DFT results

Formula	Space group	Case	Method	Remark	Result
Al5 Co1 Rh4 (101)	P4/mmm, #123	11.6 Å film	r2SCAN meta-GGA	-	highest spin magnetic moment among all atomic sites 0.963 μB; DOS within ~0.2 eV of EF 0.402 states/eV per atom; degree of spin polarisation around EF 15.90 %
La8PtAs3Te4	R-3m	Se substituting for Te (site 1 of 2), 1 in 8	r2SCAN meta-GGA	-	ΔE_sub -0.5 eV
Ga1 I2	C2, #5	Br_I defect (site 2 of 2), 1 in 16	HSE06 hybrid DFT	-	calculated largest energy gap near the Fermi level 3.477 eV; calculated HOMO-LUMO energy gap ΔEHL 3.477 eV
Al7 Ga5 (100)	C2/m, #12	13.1 Å film	HSE06 hybrid DFT	doubtful	DOS within ~0.2 eV of EF 0.340 states/eV per atom
MoVSe2Te2	Pm	-	HSE06 hybrid DFT	-	DOS within ~0.4 eV of EF 0.189 states/eV per atom; degree of spin polarisation around EF -47.32 %; highest spin magnetic moment among all atomic sites 1.530 μB
PbGe4O9	C2	neutral H interstitial, 28-atom cell, from the pure elements	GGA-PBEsol	-	E_f 1.3 eV
Ti6Bi2N	P-3m1	(0001) surface, 19.2 Å film	HSE06 hybrid DFT	doubtful: it includes the strain energy of another functional's geometry	E_surf 1.6 J/m^2
Au1 Cu1 Ni2 Te8	C2/m, #12	-	r2SCAN meta-GGA	-	crystal density 7.763 g/cm^3; average nearest-neighbour interatomic distance 2.616 Å; unit-cell edge length a 10.57 Å; cell length b 7.921 Å; lattice parameter c 8.837 Å; conventional unit cell angle β 126.0 degrees